Calculated properties

| compound | symmetry | functional | colour CIELAB (L*) | colour CIELAB (a*) | colour CIELAB (b*) | colour CIELAB (C*) |
|---|---|---|---|---|---|---|
| Cr₂AlSi₃ | P4mm | r2SCAN | 73 | -1 | -1 | 1 |